First-principles data

Q: What does PET-MAD-S 1.6 (machine-learned potential) give for NbCoMo4 [Cmm2]?
A: The V/N is 15 Å^3/atom.

Q: What does DFT-r2SCAN give for V2CSn [#194] (at the lattice parameters of V2CGe)?
A: The ρab (phonon-limited, 300 K) is 21.02 μΩ cm, the c-axis resistivity due to electron-phonon scattering at 300 K is 36.39 μΩ cm, the total EPC strength λ is 0.521 and the conduction-electron mean free path at 300 K is 5.181 nm.

Q: What does r2SCAN+D3(BJ) give for Kr [#194]?
A: The V/N is 46 Å^3/atom.

Task: estimate the HISS+SOC result for SnMg4Se2Te3 [#160] (under biaxial strain of +1% in the (0001) plane).
Answer: V/N 25 Å^3/atom